the reaction Ta(CH3)3Cl* + AlH3Cl* → TaH(CH3)3Cl* + AlH2Cl* on Al-terminated Al3Ta(110)
functional: harmonic transition-state theory on rev-vdW-DF2
remark: this method missed its lab check on barriers
log10(k_f/s⁻¹) at 200 °C, per site at unit coverages: 6.7
log10(k_f/s⁻¹) at 300 °C, per site at unit coverages: 7.9
log10(k_f/s⁻¹) at 400 °C, per site at unit coverages: 8.7
lg(k_rev/s⁻¹) at 300 °C, site-normalised, unit coverages: 7.8

β-Si3N4(0001) with surface densities of 6.0 nm⁻² for NH2 and 6.0 nm⁻² for NH, band of the symmetric N-H stretch of weakly hydrogen-bonded NH2 bonded to Si (2 modes per cell) at the reacting site before the step N-H* + SiMe3Cl → N-SiMe2Cl* + CH4, in-plane cell area of 1.5 nm²
functional: GGA-PBEsol
remark: not checked against measurements; rough, from few k-points
in-plane IR intensity per cell (x + y): 500 km/mol

underdense amorphous InGaZnO4 of density 4.75 g/cm³, Zn atom (bonded to 4 O at 1.86 to 2.13 Å), pristine, quenched model 5
functional: HSE06 on r2SCAN geometries
remark: such values missed their lab check; a learned potential made the glass
⁶⁷Zn quadrupolar coupling constant C_Q: -41.8 MHz

extra H atom at an interstitial site in a stack of monoclinic ZrO2(010) between TiN(001) electrodes, at a distance of 9.2 Å from the surface atomic plane of the electrode at interface 2, within monoclinic ZrO2, areal concentration 9.2×10¹³ cm⁻²
functional: r²SCAN
remark: one site in one model; the defect moves or rebonds away from this site; includes a wider rearrangement of the stack; only one void was searched; not checked against measurements
E_form (E_F = electrode Fermi level, μ referenced to molecular H2): -0.32 eV

isolated slab with 6 metal-atom layers built from bulk P21/c Hf0.5Zr0.5O2 in the (010) orientation, Hf and Zr planes interleaved one by one, -3% applied biaxial strain, both faces bare
functional: r2SCAN+rVV10
remark: not checked against measurements
⟨d_M–O⟩ for μ_2-O at the higher-E_vac surface: 1.96 angstrom
avg. O Bader charge (bound to 2 cations, higher-E_vac face): -1.23 e
⟨d_M–O⟩ for μ_4-O at the higher-E_vac surface: 2.20 angstrom
avg. O Bader charge (bound to 4 cations, higher-E_vac face): -1.36 e

non-symmetric 47° grain boundary on (-1 0 1)_1/(0 0 -1)_2 in NiSi of the MnP type
functional: r²SCAN
remark: may depend on the cell's size
distance from the center of the largest interstitial hole to the nearest nucleus: 2.14 angstrom

clean m-HfO2(-111), N atom (bonded to 3 H, and to Hf of the surface; donating an H bond to O) of intact adsorbed NH3, θ = 0.76 nm⁻²
functional: r2SCAN+rVV10
length of the shortest nitrogen–hydrogen bond: 1.01 angstrom
longest N–H bond: 1.03 angstrom
d(N–Hf_surf): 2.34 angstrom
H-to-acceptor separation in the H bond donated to oxygen: 2.21 angstrom
vertical position with respect to the top non-H surface atom prior to adsorption: 1.2 angstrom

reaction [In(H2O)6]³⁺ + C5H7NO4²⁻ ⇌ [In(C5H7NO4)(H2O)3]⁺ + 3 H2O in aqueous solution, ligand, in any protonation state: L-glutamate
functional: PBE0-D3(BJ)/SMD//B3LYP-D4 with no outer waters
remark: the same calculation in ωB97M-V/SMD missed its lab check; the method's mean absolute error on like measurements is 8.8 log units
log stability constant (log₁₀ K) at 25 °C: 30.3

aqueous cleavage of the Si-O bond of Si(CH2SiH3)(OH)2-OSiH3 (a cluster model of a low-k film or a silane's monolayer) by HF2⁻, plus 3 explicit H2O, etchant conc. 1 M, proceeding associatively
functional: ωB97M-V/C-PCM//B3LYP-D4
remark: this method missed its lab check; the change with temperature is unreliable; a lower path may exist
decadic logarithm of the Eyring–Polanyi rate per bond in s⁻¹ at 80 °C with etchant at 1 mol dm⁻³: -1.7

(OH + H)/Ge(100)-(2×1) with one pair on every dimer and all pairs oriented alike along the row, band of the Hf-Cl stretch of Cl bonded to Hf (the lower in wavenumber of 2 such; one mode per cell) at the reacting site after the step O-H* + HfCl4 → O-HfCl3* + HCl, in-plane cell area of 1.3 nm²
functional: r2SCAN+rVV10
remark: the product may have lower forms
harmonic normal-mode frequency: 306 1/cm
ω_harm (D in place of H): 304 1/cm

SiClI* ⟶ SiI* + Cl* at the Ni-terminated (100) facet of δ-phase Ni2Si (lattice constants b < a < c)
functional: rev-vdW-DF2
TS Cl···Si distance (bond cleavage): 2.40 angstrom
rigid-slab imaginary frequency at the first-order saddle point, given as a positive number: 32 1/cm
q_Bader(ads) at the TS: 0.02 e
ZPVE correction to the forward barrier height: -0.01 eV

an isolated pair of neutral Sn and Hf atoms, lowest electronic state found, relative to the separate atoms
functional: scalar-relativistic PBE0
remark: not checked against measurements
pair potential V(r) at r = 0.4 Å: 7986.9 eV
pair potential V(r) at r = 0.45 Å: 5495.2 eV
pair potential V(r) at r = 0.5 Å: 3889.0 eV
pair potential V(r) at r = 0.6 Å: 2103.9 eV
pair potential V(r) at r = 0.7 Å: 1203.3 eV
pair potential V(r) at r = 0.8 Å: 706.7 eV

N on O's site in amorphous Ga-Zn oxide (Ga:Zn = 1:1), at an O site originally bonded to Ga at 1.92 Å, Ga at 1.96 Å, Zn at 2.00 Å, Zn at 2.21 Å, Fermi level at the conduction band minimum, against ½N2 and ½O2
functional: DD-PBE0
remark: a learned potential made the glass; not checked against measurements, and a related check on crystals missed; a single hole may be bound too weakly; one site in one model
formation energy at charge 0: 4.91 eV

dissociation step *CH3CH → *CH3 + *CH on the (110) facet of RhAl terminated by both Al and Rh
functional: rev-vdW-DF2
remark: not checked against measurements
ΔE of reaction with adsorbates at infinite separation: 0.44 eV

Ir on W(110) in pseudomorphic registry, 2 atomic layers
functional: r2SCAN+rVV10
electronic work function (EWF): 5.63 eV
shortest adlayer–W(substrate) interatomic distance, first adlayer: 2.67 angstrom
net atomic charge from Bader analysis, per first-layer atom: -0.33 e
abs(μ_spin) per atom (Hirshfeld, top layer): 0.52 μB
d-band center (ε_d) of the topmost layer relative to E_F: -2.05 eV

c-In2O3, vacancy-mediated C diffusion on the O sublattice, path: the lowest for long-range travel, charge 0
functional: r²SCAN
remark: depends on the cell's size; a rival form or path lies close; not checked against measurements
ΔV_m (> 0 if the migration barrier rises under compression): 1.7 Å^3
dE_m/dε for in-plane biaxial strain, (001) plane (ε > 0 in tension, min. over orientations): -191 meV/%
maximum ∂E_m/∂ε_biax over orientations, (001) plane, tensile strain positive: 103 meV/%
min. dE_m/dε over orientations (uniaxial stress ∥ [110], tensile ε > 0): -91 meV/%
largest (most positive) strain coefficient of the migration energy among orientations, under uniaxial tension along [110]: 64 meV/%

pristine Mo(110), tetrakis(dimethylamido)hafnium adsorbed on a full inhibitor layer of acetic acid (bound by AcOH → C2H3O* + O* + ½ H2; 3.9 per nm²), less one molecule per cell,, A = 1.54 nm² per cell
functional: transition-state theory on optB88-vdW//r2SCAN+rVV10
remark: not checked against measurements; with estimated vibrations
E_a(molecular desorption, 250 °C) in the Arrhenius rate law: 1.76 eV
log10[k_des,mol (s⁻¹)] at 150 °C: 2.1
log10[k_des,mol (s⁻¹)] at 250 °C: 6.1
log10[k_des,mol (s⁻¹)] at 350 °C: 8.8

P–Pb pair (neutral atoms, isolated), lowest-lying state found, central collision (b = 0), energy in the centre-of-mass frame
functional: scalar-relativistic r2SCAN
remark: not checked against measurements
classical turning point at 300 eV: 0.846 angstrom
classical turning point at 1000 eV: 0.604 angstrom
classical turning point at 3000 eV: 0.4201 angstrom

Rb–Te pair (neutral atoms, isolated), lowest-lying state found, central collision (b = 0), energy in the centre-of-mass frame
functional: scalar-relativistic PBE0
remark: not checked against measurements
classical turning point at 1 eV: 2.282 angstrom
classical turning point at 3 eV: 2.138 angstrom
classical turning point at 10 eV: 1.872 angstrom
classical turning point at 30 eV: 1.569 angstrom
classical turning point at 100 eV: 1.238 angstrom
classical turning point at 300 eV: 0.950 angstrom

a free-standing (001) film of 6 cation layers cut from polar orthorhombic (Pca21) HfO2, polar axis c, 1×2 cell, with 2 × (OH⁻ added on the positive face and H⁺ added on the negative face), doped with 2 Dy for Hf and 1 O vacancy per 52 Å² cell, dopants in the outermost cation layer at the polarization's positive face
functional: PBEsol on r2SCAN+rVV10 geometries
remark: not checked against measurements; includes a lasting rearrangement of the host
solution energy (taking up bixbyite Dy2O3 and giving off monoclinic HfO2): -0.271 eV per Dy

gas-phase reaction HfCp2Cl2 + H2O → HfCpCl2(OH) + CpH
functional: ωB97M-V//PBE0-D3(BJ)
remark: not checked against measurements; the barrier from the reactants' complex may be much higher
one-step barrier height in enthalpy at 298 K with respect to the free reactants: 83.8 kJ/mol
G_TS − ΣG(separated reactants) at 298 K and 1 bar, one step: 127 kJ/mol
G_TS − ΣG(separated reactants) at 500 K and 1 bar, one step: 158 kJ/mol
G_TS − ΣG(separated reactants) at 700 K and 1 bar, one step: 187 kJ/mol

In-Ga-O in the amorphous phase (In:Ga at. ratio 1:2), O atom (bonded to 3 Ga; 2.65 Å from the defect) at interstitial H (charge -1; as H on metal; nearest metals Ga at 1.5 Å, Ga at 2.2 Å, Ga at 2.8 Å, Ga at 3.1 Å and Ga at 3.7 Å)
functional: LAK on r2SCAN geometries
remark: such values missed their lab check; a learned potential made the glass; usually not the lowest form at this charge; includes a lasting rearrangement of the glass
¹⁷O quadrupole coupling C_Q (eQV_zz/h): 4.75 MHz

quartz (SiO2) [P3221], N–Ga complex (N_{O}–Ga_{Si}), net charge 0, spin quantum number 1, approx. C1 local symmetry
functional: HSE
remark: such values missed their lab check; not corrected for spin contamination; values under 150 MHz may be the supercell's
spin-spin contribution to the zero-field splitting D: 50732 MHz
magnitude of the zero-field splitting parameter E (spin-spin contribution only): 73 MHz

orthorhombic Pd4Sc5Si6 [Immm], r2SCAN-relaxed structure, a < b < c
functional: LAK + Boltzmann transport with a constant mean free path
remark: the same calculation in r2SCAN missed its lab check; so anisotropic that a polycrystal's value can lie far from the mean
apparent carrier density 1/(e·abs(⟨R_H⟩)) at 295 K: 2.31 ×10²² cm⁻³
μ_H(295 K) per nm of mean free path: 0.746 cm2/V·s